First-principles data

r2SCAN+SOC run on MnFeRhSi [F-43m] finished: m_orb(Mn) for M ∥ [1 −1 1] = 0.019 Bohr magnetons, m_orb(Fe) for M ∥ [1 −1 1] = 0.011 Bohr magnetons, m_orb(Mn) for M ∥ [110] = 0.021 Bohr magnetons, m_orb(Fe) for M ∥ [110] = 0.016 Bohr magnetons
HSE06+SOC run on rhombohedral Sb2Te3 [R-3m] finished: 600 K thermoelectric power (TEP) without doping = 22 μV/K, 900 K thermoelectric power (TEP) without doping = 28 μV/K
r2SCAN+rVV10 run on C12H10CoN4O6V2 [P-1] finished: mean net atomic charge of Co from Bader analysis = 1.44 e, mean net atomic charge of V from Bader analysis = 2.25 e, mean net atomic charge of C from Bader analysis = 0.36 e, mean net atomic charge of O from Bader analysis = -1.02 e, mean net atomic charge of N from Bader analysis = -1.34 e, mean net atomic charge of H from Bader analysis = 0.12 e
r2SCAN+SOC run on FeNi2P [Pnma] finished: magnetocrystalline anisotropy energy per unit volume = 0.014 MJ/m³, MAE = 0.0039 meV per magnetic atom
r2SCAN with HSE06 band edges run on Na2Sb4O7 [C2/c], V on Sb's site, site 8f at 0.21 0.43 0.28 finished: (+1/0) charge transition level above the VBM = 2.47 eV, donor ionization energy (+1/0) = 1.57 eV, acceptor ionization energy (0/−1) = 3.29 eV, (0/−1) charge transition level below the CBM = 0.74 eV
HSE06+SOC run on Cs2PtI6 [Fm-3m], holes finished: S (600 K, doping 1e+18 cm⁻³) = 730 μV/K, S (600 K, doping 1e+19 cm⁻³) = 532 μV/K, S (600 K, doping 1e+20 cm⁻³) = 336 μV/K, S (600 K, doping 1e+21 cm⁻³) = 158 μV/K
DFT (r2SCAN) run on Nb2Mn3Ru [C2] finished: net magnetization = 0.00 μB/atom
r2SCAN+rVV10 with HSE06 band edges run on Ba3GeO(010) with a BaO(100) overlayer finished: valence band offset (BaO relative to Ba3GeO) = -2.42 eV, conduction band offset (BaO relative to Ba3GeO) = 0.23 eV
DFT (r2SCAN) run on GaAl2N3 [Cc] (remark: signs depend on the cell's orientation) finished: EO coefficient r33 = -0.44 pm/V, EO coefficient r11 = 0.34 pm/V, EO coefficient r62 = -0.33 pm/V, EO coefficient r21 = -0.32 pm/V, EO coefficient r13 = 0.24 pm/V, EO coefficient r23 = 0.24 pm/V
DFT (r2SCAN) run on NiAuZn [P21/m], gold-197 Mössbauer spectra finished: gold quadrupole splitting Δ = 0.97 mm/s, principal component of the electric field gradient at the gold site = 8.87 ×10²¹ V/m², Au-site field-gradient asymmetry parameter = 0.40
r2SCAN with HSE06 band edges run on Al2O3 [Pbcn], Mn atom occupying an Al lattice site (MnAl), in the growth that favours it most (remark: further charges may be stable) finished: formation energy at the VBM for charge state +4 = -1.28 eV, formation energy at the VBM for charge state 0 = 0.83 eV
DFT (r2SCAN) run on LiMnSb [P4/nmm] finished: antiferromagnetic ordering temperature = 206 K, mean-field ordering temperature = 721 K, width of the magnon spectrum = 79 meV, spin-wave velocity vsw (maximum) = 24 km/s, magnon velocity (minimum) = 3.4 km/s